compound	case	functional	remark	reaction energy ΔE for taking up the ligand [eV]
CdF2 (111)	reaction Cd* + F* + Ga(NMe2)3(g) → Cd(NMe2)* + GaF(NMe2)2(g) at a top Cd atom (originally bonded to 7 F), 1.50 nm² supercell	rev-vdW-DF2//r²SCAN+rVV10	not checked against measurements; a state may be metastable	0.17
F-covered monoclinic HfO2(-111), 18.3 F atoms/nm²	reaction Hf(NMe2)* + F* + HNMe2(g) → Hf(NMe2)2* + HF(g) at a top Hf atom (originally bonded to 6 F; already out on the surface, 6.3 Å from its lattice site), on a reconstructed surface, cell area 1.31 nm²	r²SCAN+rVV10	not checked against measurements; includes a rearrangement of the surface; the surface has many rebuilt forms, and lower ones may exist; the surface is metastable, as it has a lower form	1.00
(110) surface of α-PdCl2	reaction Pd* + N2H4(g) → Pd(N2H4)* at a top Pd atom (originally bonded to 4 Cl), 1.55 nm² supercell	HSE06-D3(BJ)//r²SCAN+rVV10	not checked against measurements	-0.54
fluorinated bixbyite Y2O3(111), F areal density 3.1 × 10¹⁴ cm⁻²	reaction Y* + pyridine(g) → Y(py)* (py = pyridine) at a top Y atom (originally bonded to 3 O and 3 F), 1.94 nm² supercell	r²SCAN+rVV10	not checked against measurements; a state may be metastable	-0.73
fivefold-coordinated site on the α-AlF3 (01-12) surface	reaction Al(SCH3)2* + F* + CH3SH(g) → Al(SCH3)3* + HF(g) at a top Al atom (originally bonded to 5 F), 1.92 nm² supercell	rev-vdW-DF2//r²SCAN+rVV10	not checked against measurements; a state may be metastable	1.87
fluorinated rutile SnO2(110) (9.3 F/nm²)	reaction Sn(OCH3)3* + F* + CH3OH(g) → Sn(OCH3)4* + HF(g) at a top Sn atom (originally bonded to 5 O and 1 F), 1.29 nm² supercell	HSE06-D3(BJ)//r²SCAN+rVV10	not checked against measurements; a state may be metastable; sensitive to the slab's thickness	0.11
CaF2(111)	reaction Ca* + pyridine(g) → Ca(py)* (py = pyridine) at a top Ca atom (originally bonded to 7 F), 1.52 nm² cell	RPBE//r²SCAN+rVV10	not checked against measurements	-0.13
SnF4 (001)	reaction Sn* + F* + HBr(g) → SnBr* + HF(g) at a top Sn atom (originally bonded to 6 F), 1.65 nm² supercell	HSE06-D3(BJ)//r²SCAN+rVV10	not checked against measurements	-0.65
fluorinated α-Al2O3(0001), with 10.2 F per nm²	reaction Al* + F* + CH3COOH(g) → Al(CH3COO)* + HF(g) at a top Al atom (originally bonded to 3 F and 3 O), in a rebuilt form of the surface, 1.37 nm² cell	RPBE//r²SCAN+rVV10	not checked against measurements; the surface has many rebuilt forms, and lower ones may exist	-0.87
LaCl3 (10-10)	reaction La(NH2)* + Cl* + NH3(g) → La(NH2)2* + HCl(g) at a top La atom (originally bonded to 8 Cl), 1.96 nm² supercell	HSE06-D3(BJ)//r²SCAN+rVV10	not checked against measurements	1.36
CoCl2 (10-14) with one CoCl2 unit added	reaction Co* + DME(g) → Co(DME)* (DME = 1,2-dimethoxyethane) at the added Co atom (originally bonded to 4 Cl), 1.49 nm² supercell	rev-vdW-DF2//r²SCAN+rVV10	not checked against measurements	-1.51
ScF3(100) at its sixfold site	reaction Sc* + F* + Ga(NMe2)3(g) → Sc(NMe2)* + GaF(NMe2)2(g) at a top Sc atom (originally bonded to 6 F), 1.62 nm² cell	HSE06-D3(BJ)//r²SCAN+rVV10	not checked against measurements	0.47